Relaxed structures from a DFT study of interstitial Li at the threading edge (a-type) dislocation in AlN (P63mc)

They can include metastable forms and reference structures, such as a clean host or a free molecule. Learned potentials proposed many of the starting structures, and made any amorphous part.

The defect in the dipole's cell (Al340LiN340, charge +1), relaxed in r2SCAN:
681
Lattice="26.4386 0 -0.0002 1.6211 26.9622 -0.0001 0 0 9.9566" pbc="T T T"
Al 21.098 19.124 0.022
Al 18.091 19.393 0.016
Al 22.126 24.451 0
Al 18.694 24.741 0.003
Al 19.834 22.122 0.084
N 9.001 9.069 1.819
N 23.654 18.885 1.807
N 22.152 0.143 1.903
N 18.883 0.205 1.905
N 25.455 0.242 1.899
N 2.345 0.416 1.896
N 15.547 0.413 1.901
N 5.665 0.595 1.897
N 12.235 0.601 1.9
N 8.953 0.681 1.899
N 20.547 2.826 1.896
N 23.777 2.821 1.896
N 0.611 2.921 1.896
N 17.298 2.922 1.899
N 3.927 3.092 1.896
N 13.987 3.113 1.899
N 7.287 3.307 1.899
N 10.634 3.324 1.901
N 18.995 5.532 1.894
N 22.173 5.479 1.891
N 25.358 5.508 1.892
N 2.144 5.628 1.895
N 15.786 5.664 1.899
N 5.437 5.846 1.903
N 12.497 5.894 1.906
N 8.987 6.257 1.931
N 20.661 8.194 1.884
N 23.725 8.173 1.882
N 17.622 8.309 1.885
N 26.781 8.253 1.881
N 3.347 8.439 1.878
N 14.642 8.504 1.881
N 6.231 8.73 1.855
N 11.777 8.787 1.854
N 22.207 10.877 1.876
N 25.196 10.912 1.873
N 19.23 10.977 1.879
N 1.708 11.09 1.874
N 16.3 11.186 1.881
N 4.611 11.35 1.869
N 13.397 11.414 1.872
N 7.502 11.616 1.855
N 10.497 11.638 1.856
N 20.746 13.62 1.872
N 23.7 13.561 1.864
N 26.625 13.736 1.868
N 17.848 13.875 1.884
N 3.085 14.001 1.873
N 14.93 14.08 1.88
N 6.008 14.227 1.868
N 9.001 14.315 1.867
N 11.997 14.262 1.871
N 22.24 16.197 1.853
N 25.132 16.346 1.856
N 19.39 16.55 1.887
N 1.563 16.657 1.873
N 16.462 16.758 1.887
N 4.498 16.868 1.873
N 13.509 16.916 1.88
N 7.49 16.982 1.873
N 10.509 16.997 1.876
N 21.038 19.203 1.89
N 26.403 19.3 1.869
N 18.075 19.422 1.9
N 2.904 19.503 1.874
N 5.924 19.629 1.878
N 15.087 19.568 1.888
N 8.986 19.683 1.88
N 12.05 19.662 1.884
N 24.175 21.792 1.877
N 19.906 22.02 1.876
N 27.424 22.045 1.884
N 4.189 22.211 1.887
N 16.8 22.183 1.89
N 7.371 22.315 1.887
N 10.534 22.343 1.889
N 13.68 22.294 1.892
N 22.113 24.398 1.922
N 25.494 24.514 1.905
N 2.401 24.714 1.895
N 18.705 24.695 1.909
N 5.693 24.88 1.893
N 15.413 24.87 1.9
N 8.944 24.978 1.894
N 12.172 24.974 1.896
Al 18.292 21.219 2.44
Al 18.909 2.025 2.477
Al 22.159 1.963 2.476
Al 25.433 2.045 2.475
Al 2.303 2.208 2.476
Al 15.602 2.212 2.477
Al 5.637 2.396 2.476
Al 12.275 2.408 2.477
Al 8.961 2.496 2.476
Al 20.573 4.629 2.478
Al 23.77 4.623 2.477
Al 0.556 4.715 2.477
Al 17.363 4.725 2.478
Al 3.828 4.879 2.48
Al 14.097 4.906 2.48
Al 7.178 5.093 2.502
Al 10.734 5.121 2.496
Al 19.105 7.329 2.481
Al 22.187 7.274 2.479
Al 25.279 7.303 2.479
Al 1.913 7.419 2.481
Al 16.056 7.46 2.483
Al 4.919 7.612 2.483
Al 13.075 7.658 2.484
Al 7.758 7.922 2.487
Al 10.269 7.961 2.493
Al 20.692 9.983 2.481
Al 23.713 9.96 2.478
Al 26.724 10.043 2.478
Al 17.702 10.105 2.482
Al 3.244 10.234 2.476
Al 14.766 10.305 2.479
Al 6.145 10.507 2.471
Al 11.87 10.557 2.474
Al 9.005 10.766 2.47
Al 22.21 12.649 2.478
Al 25.208 12.686 2.475
Al 19.231 12.759 2.482
Al 1.711 12.879 2.474
Al 16.321 12.985 2.48
Al 4.615 13.137 2.472
Al 13.407 13.198 2.477
Al 7.524 13.366 2.475
Al 10.486 13.385 2.476
Al 23.725 15.312 2.473
Al 20.731 15.379 2.483
Al 26.651 15.51 2.471
Al 17.856 15.67 2.483
Al 3.096 15.792 2.473
Al 14.934 15.869 2.481
Al 6.024 15.999 2.475
Al 11.987 16.033 2.479
Al 9.002 16.082 2.476
Al 22.243 17.911 2.47
Al 25.135 18.096 2.466
Al 19.478 18.345 2.467
Al 1.506 18.449 2.472
Al 16.528 18.546 2.488
Al 4.452 18.65 2.474
Al 13.538 18.698 2.48
Al 7.468 18.76 2.475
Al 10.51 18.775 2.476
Al 23.046 20.452 2.456
Al 25.941 21.046 2.461
Al 2.65 21.273 2.466
Al 5.812 21.409 2.47
Al 12.089 21.447 2.476
Al 15.201 21.353 2.477
Al 8.959 21.467 2.473
Al 23.865 23.598 2.471
Al 20.32 23.73 2.471
Al 27.234 23.824 2.469
Al 4.092 23.994 2.471
Al 17.001 23.969 2.474
Al 7.34 24.103 2.472
Al 10.553 24.134 2.474
Al 13.76 24.085 2.475
Al 22.131 26.26 2.476
Al 25.449 26.327 2.474
Al 2.343 26.504 2.474
Al 18.788 26.487 2.475
Al 5.661 26.673 2.473
Al 15.469 26.668 2.476
Al 8.944 26.778 2.474
Al 12.196 26.776 2.475
Li 20.692 20.736 2.953
N 7.725 7.838 4.341
N 10.299 7.861 4.343
N 9.008 10.736 4.327
N 23.733 15.291 4.346
N 22.243 17.852 4.332
N 25.089 18.108 4.333
N 22.692 20.554 4.31
N 18.906 2.042 4.389
N 22.159 1.978 4.388
N 25.433 2.067 4.385
N 2.303 2.236 4.385
N 15.603 2.234 4.388
N 5.643 2.423 4.39
N 12.275 2.429 4.392
N 8.963 2.516 4.391
N 20.574 4.639 4.381
N 23.77 4.636 4.38
N 0.553 4.732 4.381
N 17.367 4.737 4.384
N 3.825 4.901 4.385
N 14.104 4.923 4.387
N 7.201 5.129 4.392
N 10.729 5.146 4.394
N 19.11 7.326 4.373
N 22.187 7.275 4.372
N 25.275 7.304 4.371
N 1.901 7.413 4.368
N 16.072 7.448 4.371
N 4.889 7.589 4.361
N 13.11 7.629 4.364
N 20.688 9.975 4.368
N 23.714 9.954 4.366
N 26.73 10.032 4.364
N 17.696 10.089 4.37
N 3.251 10.217 4.363
N 14.764 10.284 4.368
N 6.151 10.48 4.353
N 11.868 10.528 4.354
N 22.207 12.64 4.362
N 19.216 12.742 4.367
N 25.219 12.672 4.358
N 1.725 12.864 4.361
N 16.31 12.966 4.371
N 4.63 13.117 4.36
N 13.396 13.178 4.364
N 7.535 13.346 4.35
N 10.482 13.366 4.351
N 20.71 15.358 4.361
N 26.655 15.504 4.355
N 17.851 15.658 4.375
N 3.106 15.774 4.362
N 14.93 15.855 4.372
N 6.032 15.986 4.36
N 11.983 16.02 4.364
N 9.004 16.072 4.36
N 1.484 18.433 4.361
N 19.49 18.354 4.372
N 16.548 18.54 4.383
N 4.443 18.642 4.367
N 13.546 18.692 4.375
N 7.467 18.757 4.368
N 10.512 18.772 4.37
N 25.838 21.046 4.39
N 18.41 21.191 4.37
N 2.617 21.278 4.382
N 5.802 21.417 4.378
N 15.241 21.352 4.385
N 8.96 21.474 4.377
N 12.103 21.451 4.38
N 23.837 23.606 4.398
N 20.34 23.757 4.395
N 27.217 23.838 4.387
N 4.085 24.013 4.383
N 17.023 23.966 4.395
N 7.34 24.12 4.382
N 10.558 24.147 4.383
N 13.772 24.094 4.387
N 22.126 26.275 4.398
N 25.445 26.346 4.391
N 2.341 26.53 4.386
N 18.79 26.513 4.389
N 5.663 26.699 4.386
N 15.474 26.683 4.391
N 8.947 26.798 4.386
N 12.199 26.793 4.388
Al 5.427 5.856 4.94
Al 12.511 5.902 4.938
Al 8.992 6.315 4.861
Al 9.003 9.009 4.94
Al 18.882 0.244 4.967
Al 22.158 0.176 4.965
Al 25.462 0.274 4.964
Al 2.349 0.448 4.963
Al 15.541 0.449 4.968
Al 5.668 0.621 4.962
Al 12.231 0.625 4.964
Al 8.953 0.702 4.962
Al 20.548 2.849 4.964
Al 23.782 2.846 4.963
Al 0.614 2.948 4.962
Al 17.296 2.95 4.963
Al 3.928 3.121 4.96
Al 13.986 3.141 4.961
Al 7.287 3.337 4.954
Al 10.634 3.349 4.954
Al 18.999 5.543 4.962
Al 22.175 5.491 4.963
Al 25.357 5.522 4.961
Al 2.137 5.643 4.956
Al 15.796 5.675 4.957
Al 20.662 8.191 4.966
Al 23.725 8.172 4.965
Al 26.781 8.249 4.964
Al 17.625 8.3 4.967
Al 3.343 8.426 4.963
Al 14.648 8.486 4.965
Al 6.235 8.697 4.954
Al 11.772 8.748 4.955
Al 22.207 10.864 4.969
Al 25.205 10.899 4.966
Al 19.221 10.959 4.97
Al 1.72 11.074 4.964
Al 16.289 11.162 4.968
Al 4.626 11.327 4.961
Al 13.384 11.387 4.965
Al 7.516 11.586 4.959
Al 10.487 11.607 4.96
Al 23.71 13.54 4.968
Al 20.734 13.594 4.974
Al 26.639 13.72 4.963
Al 17.832 13.846 4.971
Al 3.105 13.977 4.961
Al 14.913 14.055 4.969
Al 6.024 14.205 4.962
Al 11.984 14.239 4.966
Al 9.002 14.297 4.962
Al 22.244 16.152 4.97
Al 25.13 16.339 4.962
Al 19.383 16.512 4.978
Al 1.575 16.632 4.962
Al 16.451 16.733 4.977
Al 4.508 16.849 4.965
Al 13.499 16.897 4.972
Al 7.494 16.97 4.965
Al 10.504 16.984 4.967
Al 23.584 18.919 4.955
Al 26.37 19.273 4.966
Al 18.094 19.394 4.995
Al 2.887 19.487 4.968
Al 5.918 19.623 4.967
Al 15.09 19.552 4.979
Al 8.983 19.68 4.967
Al 12.048 19.655 4.971
Al 24.067 21.795 4.972
Al 27.39 22.051 4.969
Al 4.179 22.222 4.966
Al 16.829 22.18 4.984
Al 7.369 22.325 4.966
Al 13.688 22.299 4.973
Al 10.535 22.351 4.967
Al 22.123 24.453 4.974
Al 25.497 24.542 4.966
Al 2.401 24.74 4.965
Al 18.691 24.751 4.979
Al 5.694 24.903 4.964
Al 15.411 24.889 4.972
Al 8.945 24.996 4.964
Al 12.171 24.991 4.966
Al 21.063 19.018 5.073
Al 19.79 22.174 5.161
N 6.231 8.73 6.833
N 11.777 8.787 6.833
N 9.001 9.069 6.797
N 4.61 11.351 6.848
N 7.502 11.616 6.833
N 10.497 11.638 6.834
N 23.701 13.56 6.842
N 26.622 13.741 6.847
N 6.007 14.227 6.846
N 9.001 14.315 6.845
N 11.998 14.262 6.849
N 22.243 16.188 6.825
N 25.122 16.361 6.835
N 23.621 18.95 6.812
N 26.392 19.299 6.843
N 22.152 0.145 6.881
N 18.883 0.208 6.884
N 25.452 0.238 6.878
N 2.343 0.414 6.875
N 15.55 0.41 6.879
N 5.665 0.594 6.875
N 12.237 0.598 6.878
N 8.954 0.68 6.878
N 20.547 2.827 6.875
N 23.778 2.822 6.874
N 0.61 2.919 6.874
N 17.297 2.922 6.878
N 3.927 3.091 6.875
N 13.988 3.112 6.877
N 7.287 3.306 6.878
N 10.635 3.323 6.879
N 18.995 5.532 6.872
N 22.173 5.479 6.869
N 25.358 5.508 6.87
N 2.144 5.628 6.874
N 15.786 5.665 6.877
N 5.437 5.846 6.881
N 12.498 5.894 6.884
N 8.987 6.257 6.909
N 20.661 8.195 6.862
N 23.725 8.173 6.861
N 17.623 8.31 6.863
N 26.781 8.254 6.859
N 3.347 8.44 6.856
N 14.642 8.505 6.859
N 22.207 10.877 6.854
N 25.197 10.912 6.851
N 19.23 10.979 6.858
N 1.707 11.092 6.852
N 16.301 11.188 6.86
N 13.397 11.414 6.85
N 20.745 13.622 6.851
N 17.85 13.88 6.864
N 3.084 14.002 6.851
N 14.93 14.081 6.858
N 19.4 16.572 6.871
N 1.56 16.658 6.851
N 16.465 16.759 6.865
N 4.497 16.868 6.851
N 13.511 16.916 6.859
N 7.49 16.982 6.852
N 10.509 16.997 6.854
N 21.062 19.215 6.9
N 18.09 19.418 6.873
N 2.897 19.501 6.853
N 5.922 19.628 6.856
N 15.095 19.566 6.867
N 8.986 19.683 6.859
N 12.053 19.661 6.862
N 24.042 21.765 6.886
N 19.979 22.005 6.915
N 27.387 22.033 6.871
N 4.179 22.208 6.867
N 16.854 22.158 6.877
N 7.37 22.314 6.866
N 10.537 22.342 6.868
N 13.694 22.29 6.871
N 22.11 24.414 6.897
N 25.481 24.502 6.884
N 2.395 24.708 6.874
N 18.718 24.689 6.884
N 5.691 24.878 6.872
N 15.422 24.861 6.879
N 8.944 24.977 6.872
N 12.175 24.972 6.875
Al 6.145 10.507 7.45
Al 9.005 10.766 7.449
Al 26.644 15.519 7.448
Al 25.104 18.122 7.436
Al 22.692 20.462 7.449
Al 25.863 21.03 7.431
Al 2.631 21.27 7.443
Al 5.807 21.409 7.448
Al 27.222 23.816 7.448
Al 4.088 23.992 7.449
Al 18.908 2.026 7.456
Al 22.159 1.964 7.454
Al 25.431 2.043 7.454
Al 2.302 2.207 7.454
Al 15.603 2.211 7.456
Al 5.637 2.395 7.454
Al 12.277 2.406 7.455
Al 8.961 2.495 7.454
Al 20.573 4.629 7.456
Al 23.771 4.623 7.455
Al 0.556 4.714 7.456
Al 17.363 4.726 7.457
Al 3.828 4.879 7.458
Al 14.098 4.905 7.459
Al 7.178 5.093 7.481
Al 10.735 5.121 7.474
Al 19.105 7.33 7.46
Al 22.187 7.275 7.458
Al 25.279 7.304 7.457
Al 1.913 7.419 7.459
Al 16.056 7.46 7.462
Al 4.918 7.612 7.461
Al 13.076 7.658 7.462
Al 7.758 7.922 7.465
Al 10.269 7.96 7.472
Al 20.691 9.983 7.459
Al 23.713 9.96 7.456
Al 26.724 10.044 7.456
Al 17.702 10.106 7.46
Al 3.244 10.235 7.454
Al 14.767 10.306 7.457
Al 11.87 10.557 7.452
Al 22.21 12.65 7.456
Al 25.208 12.686 7.453
Al 19.232 12.761 7.461
Al 1.709 12.882 7.451
Al 16.323 12.988 7.458
Al 4.614 13.138 7.451
Al 13.407 13.199 7.455
Al 7.524 13.366 7.453
Al 10.486 13.386 7.455
Al 23.727 15.309 7.454
Al 20.731 15.382 7.463
Al 17.863 15.68 7.463
Al 3.094 15.793 7.451
Al 14.937 15.87 7.46
Al 6.023 16 7.453
Al 11.988 16.033 7.457
Al 9.002 16.083 7.455
Al 22.261 17.892 7.454
Al 1.494 18.45 7.451
Al 19.501 18.385 7.484
Al 16.541 18.548 7.465
Al 4.447 18.651 7.452
Al 13.543 18.698 7.458
Al 7.467 18.761 7.453
Al 10.511 18.776 7.455
Al 18.393 21.188 7.466
Al 12.096 21.446 7.453
Al 15.227 21.35 7.453
Al 8.96 21.467 7.451
Al 23.836 23.588 7.45
Al 20.345 23.725 7.47
Al 17.017 23.954 7.451
Al 7.339 24.102 7.451
Al 10.554 24.133 7.453
Al 13.765 24.082 7.454
Al 22.131 26.265 7.455
Al 25.444 26.321 7.452
Al 2.34 26.5 7.452
Al 18.791 26.482 7.455
Al 5.66 26.672 7.451
Al 15.473 26.662 7.454
Al 8.944 26.777 7.452
Al 12.197 26.774 7.453
N 25.275 7.304 9.349
N 1.901 7.413 9.346
N 16.072 7.448 9.349
N 4.889 7.589 9.339
N 13.11 7.629 9.342
N 7.726 7.838 9.319
N 10.299 7.861 9.321
N 20.688 9.975 9.347
N 23.714 9.954 9.344
N 26.729 10.032 9.342
N 17.696 10.089 9.348
N 3.251 10.216 9.341
N 14.764 10.284 9.346
N 6.151 10.48 9.331
N 11.869 10.528 9.332
N 9.008 10.736 9.305
N 22.206 12.64 9.341
N 19.216 12.742 9.346
N 25.218 12.672 9.337
N 1.726 12.863 9.339
N 16.311 12.968 9.349
N 4.631 13.117 9.338
N 13.397 13.178 9.343
N 7.535 13.346 9.328
N 10.482 13.366 9.33
N 23.73 15.292 9.328
N 20.712 15.358 9.34
N 26.657 15.501 9.332
N 3.106 15.774 9.34
N 6.032 15.986 9.338
N 11.983 16.02 9.342
N 9.004 16.072 9.338
N 22.237 17.851 9.307
N 25.101 18.1 9.304
N 1.487 18.433 9.34
N 4.444 18.642 9.344
N 7.467 18.757 9.346
N 10.512 18.772 9.348
N 18.906 2.041 9.368
N 22.159 1.978 9.366
N 25.432 2.067 9.363
N 2.303 2.236 9.363
N 15.603 2.233 9.366
N 5.642 2.423 9.368
N 12.275 2.429 9.37
N 8.963 2.516 9.369
N 20.574 4.639 9.36
N 23.77 4.636 9.359
N 0.553 4.732 9.359
N 17.367 4.737 9.362
N 3.825 4.901 9.363
N 14.105 4.923 9.365
N 7.201 5.129 9.37
N 10.729 5.146 9.372
N 19.11 7.326 9.351
N 22.187 7.275 9.351
N 17.855 15.662 9.353
N 14.931 15.854 9.351
N 19.499 18.364 9.372
N 16.547 18.538 9.361
N 13.545 18.691 9.353
N 22.667 20.53 9.377
N 25.839 21.04 9.358
N 18.369 21.188 9.377
N 2.618 21.277 9.357
N 5.802 21.417 9.355
N 15.231 21.353 9.36
N 8.96 21.474 9.355
N 12.1 21.451 9.357
N 23.834 23.603 9.381
N 20.344 23.768 9.387
N 27.216 23.838 9.365
N 4.085 24.014 9.361
N 17.021 23.97 9.372
N 7.34 24.12 9.36
N 10.558 24.147 9.361
N 13.771 24.095 9.365
N 22.128 26.275 9.379
N 25.444 26.345 9.368
N 2.341 26.53 9.364
N 18.79 26.509 9.369
N 5.663 26.699 9.364
N 15.474 26.684 9.368
N 8.947 26.798 9.364
N 12.199 26.793 9.366
Al 8.992 6.315 9.839
Al 18.881 0.241 9.945
Al 22.159 0.176 9.943
Al 25.461 0.274 9.941
Al 2.349 0.448 9.941
Al 15.541 0.447 9.945
Al 5.668 0.621 9.94
Al 12.231 0.625 9.942
Al 8.952 0.702 9.94
Al 20.548 2.849 9.942
Al 23.782 2.846 9.941
Al 0.614 2.948 9.939
Al 17.296 2.949 9.941
Al 3.928 3.121 9.938
Al 13.986 3.14 9.939
Al 7.287 3.337 9.932
Al 10.633 3.349 9.932
Al 18.999 5.543 9.94
Al 22.175 5.491 9.941
Al 25.357 5.522 9.939
Al 2.137 5.643 9.934
Al 15.796 5.675 9.935
Al 5.427 5.856 9.918
Al 12.511 5.902 9.917
Al 20.662 8.191 9.945
Al 23.725 8.172 9.943
Al 26.781 8.249 9.942
Al 17.625 8.3 9.945
Al 3.343 8.426 9.941
Al 14.649 8.486 9.943
Al 6.235 8.697 9.932
Al 11.773 8.748 9.934
Al 9.003 9.009 9.919
Al 22.206 10.864 9.947
Al 25.205 10.899 9.945
Al 19.221 10.96 9.948
Al 1.72 11.073 9.942
Al 16.29 11.163 9.945
Al 4.626 11.326 9.939
Al 13.385 11.387 9.943
Al 7.516 11.586 9.937
Al 10.487 11.607 9.939
Al 23.709 13.54 9.947
Al 26.64 13.719 9.941
Al 17.834 13.849 9.947
Al 3.105 13.977 9.939
Al 14.913 14.054 9.947
Al 6.025 14.205 9.94
Al 11.984 14.239 9.944
Al 9.002 14.297 9.94
Al 25.133 16.336 9.938
Al 19.39 16.525 9.949
Al 1.575 16.632 9.939
Al 4.508 16.849 9.943
Al 13.499 16.897 9.949
Al 7.494 16.97 9.943
Al 10.505 16.984 9.945
Al 23.593 18.905 9.904
Al 26.371 19.272 9.94
Al 2.889 19.488 9.945
Al 5.919 19.623 9.945
Al 8.983 19.68 9.945
Al 12.048 19.655 9.948
Al 24.079 21.779 9.909
Al 27.392 22.048 9.933
Al 4.179 22.221 9.942
Al 16.817 22.183 9.949
Al 7.369 22.325 9.943
Al 13.684 22.299 9.948
Al 10.533 22.351 9.945
Al 25.496 24.542 9.943
Al 2.401 24.741 9.943
Al 5.694 24.903 9.942
Al 15.41 24.891 9.948
Al 8.944 24.996 9.943
Al 12.17 24.991 9.944
Al 20.734 13.596 9.951
Al 22.241 16.159 9.953
Al 16.453 16.733 9.954
Al 15.089 19.554 9.954
